Simulation summary

## Mg₂CuSn (F4̄3m, no. 216)
PBEsol results
formation energy per atom: 0.04 eV/atom

## Hf₂CuSn (P4/mmm, no. 123)
LDA results
formation energy per atom: -0.24 eV/atom

## Cd₂SnSiAs₄ (I4̄, no. 82)
PBEsol results
remark: without LO-TO splitting
maximum zone-center phonon frequency (no LO-TO splitting): 367 1/cm

## LaPdGa (Imm2)
PBEsol results
electron-phonon resistivity at 300 K: 46.1 uOhm cm

## FePd₂Cu (P4/mmm, no. 123), uniaxial strain ε = -1.5% along [001]
PBEsol results
remark: without LO-TO splitting
maximum zone-center phonon frequency (no LO-TO splitting): 260 1/cm

## La2PdCuGe2 (P-6m2), at 6 GPa
r2SCAN results
lowest zone-centre optic mode frequency (negative when imaginary): 19.65 1/cm

## Zr3C2Si (P63/mmc)
HSE06 results
remark: without LO-TO splitting
maximum zone-center phonon frequency (no LO-TO splitting): 624 1/cm

## Zr2NiP (Amm2)
PBEsol+DMFT results
largest long-lived d-shell local moment in the paramagnetic state: 0.052 Bohr magnetons
maximum equal-time d-shell moment: 1.036 Bohr magnetons
quasiparticle mass enhancement factor m*/mb: 1.073